Simulation summary

amorphous organosilicate dielectric (SiCOH) with a CH2 bridge fraction of 0.25 (model composition Si32C16O48H32), reaction Si-O + H2S → Si-SH + H-O of one molecule with one Si-O bond, at one 1.63 Å bond picked as typical, with the attacked Si bonded to 4 O, and the leaving O to 2 Si at an angle of 144° to the bond, at the transition state by r2SCAN+rVV10 (remark: the glass is a bond-switching model) → imaginary wavenumber with the rest of the glass held still 102 cm-1, distance from the attacked Si to the leaving O 2.04 Å, distance from the attacked Si to the molecule's S 2.32 Å, distance from the molecule's S to the transferred H 2.22 Å, distance from the leaving O to the transferred H 0.98 Å
orthorhombic Cu3Al (space group Pmmn), freestanding 0.63-nm-thick (100)-oriented thin film, with the a axis shorter than b, 3 atomic layers by PBEsol on rescaled r2SCAN geometries (remark: this method missed its lab check on elements' work functions) → work function 4.82 eV
cluster of 4 ruthenium atoms on hydroxylated monoclinic HfO2(-111) with terminal and bridging OH densities of 2.3 and 2.3 per nm², lowest form found, unreacted with the surface by PBEsol (remark: the same calculation in r2SCAN+rVV10 missed its lab check; rests on an intact structure that is metastable against reacting with the surface) → energy per atom relative to the bulk metal 3.10 eV, binding energy per atom against free atoms (positive if bound) 4.67 eV, energy to split into adsorbed clusters of 2 and 2 atoms 3.16 eV
aqueous cleavage of the Si-N bond of Si(OPO(OH)2)(OH)2-NHSiH3 (a cluster model of nitride in phosphoric acid) by water (helped by NH3), 3 further explicit waters, etchant at 1 mol/L, associative path by r2SCAN-D4/SMD//B3LYP-D4 (remark: this method missed its lab check) → Gibbs energy of the reactant complex relative to the separated reactants (25 °C) -68.9 kJ/mol, Gibbs energy of the first transition state relative to the separated reactants (Si-O forms and H transfer, 25 °C) -15.1 kJ/mol, Gibbs energy of the intermediate relative to the separated reactants (adduct, 25 °C) -58.1 kJ/mol, Gibbs energy of the second transition state relative to the separated reactants (Si-N breaks, 25 °C) -53.2 kJ/mol, Gibbs energy of the product complex relative to the separated reactants (25 °C) -99.4 kJ/mol
CHOH on Rh(211) in the presence of preadsorbed Cp (1.7 × 10¹⁴ cm⁻²), 1.78 nm² cell by rev-vdW-DF2 (remark: this method missed its lab check on clean surfaces; the search may have missed a lower arrangement of the layer) → formation energy (against CH4(g), H2O(g) and H2(g)) 0.70 eV
3C-SiC (space group F-43m), Al on Si's site next to a vacancy of C, 3C polytype, charge 0, spin 1/2, about Cs symmetry, nucleus: Si with 3 C at 1.87 to 1.90 Å, with the most spin by HSE06 (remark: the isotropic part lacks core polarization) → isotropic ²⁹Si hyperfine coupling a -353 MHz, axial ²⁹Si hyperfine coupling b (A∥ = a + 2b) -46.5 MHz
Y2O3 (amorphous), one N2 molecule, at one cell's bottleneck, in a ring of 4 Y and 4 O atoms, centred 1.33 Å from the nearest atom of the undisturbed glass, closest contact N to O 2.00 Å by rev-vdW-DF2 on r2SCAN+rVV10 geometries (remark: not checked against measurements; a learned potential made the glass; bonds of the glass change; the gas is partly an ion, which semilocal DFT favours; a lower path may be missing) → barrier to permeation (highest point of the easiest path through the glass, relative to the free gas) 3.49 eV
the reaction Ni(iPr-amd)2* → Ni(iPr-amd)* + iPr-amd* on Al/Ni-terminated NiAl(110) precovered with 7.3 CH3 per nm², 1.64 nm² cell, iPr-amd: N,N'-diisopropylacetamidinate by harmonic transition-state theory on RPBE//rev-vdW-DF2 (remark: the barrier may be too high, as the path starts above the reactants' lowest state; only an estimate, as no saddle converged; may be too fast, as any rise to the separated fragments isn't counted; the reactant is unbound in this method, so this means little) → log10 of the forward rate constant in s⁻¹ (200 °C) -27.4, log10 of the forward rate constant in s⁻¹ (300 °C) -20.6, log10 of the forward rate constant in s⁻¹ (400 °C) -15.8